We ran r²SCAN on rocksalt scandium phosphide(110) (Fm-3m, No. 225) (terminated by ScP over ScP) and found that its directionally averaged tensile surface stress is 1.2 N/m.
We ran r²SCAN+rVV10 on monoclinic Sn5S6(10-1) (C2/m, No. 12) (terminated by Sn5S6 over Sn5S6) and found that its directionally averaged tensile surface stress is 0.0 N/m.
We ran r²SCAN on tetragonal DyCu2Ge2(101) (I4/mmm, No. 139) (terminated by a half-occupied layer of Dy over Cu) and found that its directionally averaged tensile surface stress is 0.7 N/m.
We ran r²SCAN on orthorhombic La2Al3Ge4(001) (Cmce, No. 64) (terminated by a half-occupied layer of Al over Ge) and found that its directionally averaged tensile surface stress is 1.5 N/m.
We ran r²SCAN on post-perovskite calcium iridate(011) (terminated by 2 O over O) and found that its directionally averaged tensile surface stress is 1.5 N/m.
When the (001) surface of NbIr (P4/mmm) (ending in half a plane of Ir over Nb) is calculated with r²SCAN, the directionally averaged tensile surface stress is 2.0 N/m.
When tetragonal Co4Si(121) (I4/m, No. 87) (terminated by Co4Si over Co4Si) is calculated with r²SCAN, the directionally averaged tensile surface stress is 3.8 N/m.
We ran r²SCAN+rVV10 on rhombohedral RbLuS2(10-14) (R-3m, No. 166) (terminated by S over RbLu) and found that its directionally averaged tensile surface stress is 0.6 N/m.
We ran r²SCAN+rVV10 on triclinic AuSnF6(010) (P-1, No. 2) (terminated by F over F and F) and found that its directionally averaged tensile surface stress is 0.2 N/m.
We ran r²SCAN on the (10-11) facet of sudburyite (palladium antimonide) (terminated by a half-occupied layer of Pd over Sb) and found that its directionally averaged tensile surface stress is 0.1 N/m.
When the (001) surface of KReO4 (I41/a) (ending in 2 O over KRe) is calculated with r²SCAN, the directionally averaged tensile surface stress is 0.3 N/m.
We ran r²SCAN+U on monoclinic CaV3O8(001) (C2/m, No. 12) (terminated by a half-occupied layer of Ca over O) and found that its directionally averaged tensile surface stress is 0.0 N/m.